Computed values

We ran r²SCAN on h-tungstia (space group P6/mmm) (remark: doubtful: it includes the strain energy of another functional's geometry) and found that its total-energy difference E − E_Pbcm is 45.17 meV atom⁻¹.